Simulation summary

barite-type BaBeF₄ was studied in r²SCAN, where its bulk over shear modulus equals 3.22, its longitudinal sound speed equals 4.38 km/s, its transverse sound speed equals 2.05 km/s, its mean sound speed equals 2.31 km/s, its Debye temperature equals 288 K and its minimum lattice thermal conductivity equals 0.83 W/(m K).

cubic BaGd₂O₄ [Fd-3m] was studied in r²SCAN, where its bulk over shear modulus equals 3.33, its longitudinal sound speed equals 4.74 km/s, its transverse sound speed equals 2.20 km/s, its mean sound speed equals 2.47 km/s, its Debye temperature equals 279 K and its minimum lattice thermal conductivity equals 0.73 W/(m K).

Ba16Nb5N19 [P-1] was studied in r²SCAN, where its bulk over shear modulus equals 2.65, its longitudinal sound speed equals 3.99 km/s, its transverse sound speed equals 2.00 km/s, its mean sound speed equals 2.24 km/s, its Debye temperature equals 241 K and its minimum lattice thermal conductivity equals 0.58 W/(m K).

hexagonal Pr₃UO₆Cl₃ [P6₃/m] was studied in r²SCAN, where its bulk over shear modulus equals 1.98, its longitudinal sound speed equals 4.81 km/s, its transverse sound speed equals 2.64 km/s, its mean sound speed equals 2.94 km/s, its Debye temperature equals 343 K and its minimum lattice thermal conductivity equals 0.86 W/(m K).

Within r²SCAN, MgZnSi2As4 [I-4] is found to have a bulk over shear modulus of 1.82, a longitudinal sound speed of 5.45 km/s, a transverse sound speed of 3.07 km/s, a mean sound speed of 3.42 km/s, a Debye temperature of 360 K and a minimum lattice thermal conductivity of 0.81 W/(m K).

Within r2SCAN+rVV10, orthorhombic BaSrMgP₂ [Cmc2₁] is found to have a bulk over shear modulus of 1.65, a longitudinal sound speed of 4.55 km/s, a transverse sound speed of 2.64 km/s, a mean sound speed of 2.93 km/s, a Debye temperature of 286 K and a minimum lattice thermal conductivity of 0.59 W/(m K).

tetragonal PdPtAuSn [I-4m2] was studied in r²SCAN (remark: metallic, and in good metals electrons carry most of the heat), where its bulk over shear modulus equals 11.7, its longitudinal sound speed equals 3.51 km/s, its transverse sound speed equals 0.97 km/s, its mean sound speed equals 1.11 km/s, its Debye temperature equals 129 K and its minimum lattice thermal conductivity equals 0.46 W/(m K).

Within r²SCAN, tetragonal Zr₂In₅ [P4/mbm] (remark: metallic, and in good metals electrons carry most of the heat) is found to have a bulk over shear modulus of 1.59, a longitudinal sound speed of 4.36 km/s, a transverse sound speed of 2.55 km/s, a mean sound speed of 2.83 km/s, a Debye temperature of 293 K and a minimum lattice thermal conductivity of 0.64 W/(m K).